Calculated properties

[HISS] (100) tetragonal YPd2Zn4 surface (P4_2/mnm), 11.0 Å thin film: electronic density of states near the Fermi level (within about 0.2 eV) = 0.367 states/eV per atom
[HSE06] (10-10) trigonal HfTaGaC surface (P-3m1), 13.7 Å thin film: electronic density of states near the Fermi level (within about 0.2 eV) = 0.314 states/eV per atom
[HSE06] orthorhombic Y2NiGe6 (Amm2): electronic density of states near the Fermi level (within about 0.2 eV) = 0.206 states/eV per atom
[r²SCAN] scheelite-type BaWO4: lattice parameter along the a axis = 5.652 Å, c-axis lattice parameter = 12.66 Å; vs lab value: a = 5.64, c = 12.7 Å (tetragonal)
[HSE06] Ni2CuIn2 (P3m1), (11-20) surface, 4.2 Å film: electronic density of states near the Fermi level (within about 0.2 eV) = 0.486 states/eV per atom
[PET-OMat-S (machine-learned potential)] Ge3Si6C (Imm2), neutral C-on-Ge antisite (site 2 of 3), 50-atom cell, from the pure elements: defect formation energy = 0.6 eV
[r²SCAN] MgAl2B6, film, in (10-10) orientation,, film thickness ca. 14 Å, Miller–Bravais indices {11-20} in the hexagonal parent, Ga substitution at the outermost Al positions: electronic density of states near the Fermi level (within about 0.2 eV) = 0.164 states/eV per atom
[MS1] trigonal RbSnInCl6 (P312) (remark: doubtful): direction-averaged hole mass m_h (harmonic mean) = 7.179 m0
[PBEsol] monoclinic Cs2CdPbO4 (P2/m): ΔH_f = -1.2 eV atom⁻¹
[PET-OMat-S (machine-learned potential)] Mg3Y3Cu2Ga (P-62m), (10-10) surface, 6.4 Å film: surface energy γ = 1.0 J/m^2
[r²SCAN] TiIrZn2 (F-43m), (110) surface, 8.6 Å film (remark: doubtful: the cells may differ in a second way, such as a distortion that only some of them made, so their differences needn't come from the stated change): electronic density of states near the Fermi level (within about 0.2 eV) = 0.561 states/eV per atom
[HSE06] tetragonal Sr4Pt2Cd6Al7Ga (I-42m): V/N = 23 Å³/atom